DFT results

B2CrTa2 (space group No. 127), Ti substitutional on Cr (Ti_{Cr}), 1 in 6
functional: HSE06
substitutional energy: -0.42 eV

IrMg2Zn2 (space group No. 15), In substitutional on Zn (In_{Zn}), 1 in 12
functional: PBEsol
substitutional energy: 0.29 eV